1. tetragonal Pd₂CuAg (space group P4/mmm, no. 123), (102) slab: RPA, on RPBE's structures (remark: relaxed again to a volume 8% larger than its try's) O adsorption energy (RPA) 1.09 eV